optB88-vdW predicts that Sn2PbSrO6 (R3) (remark: doubtful: the cell and its end members may not have kept one structure) has a ΔH_mix relative to PbSnO3 (R-3) and SrSnO3 (R-3) of 1.238 meV per atom.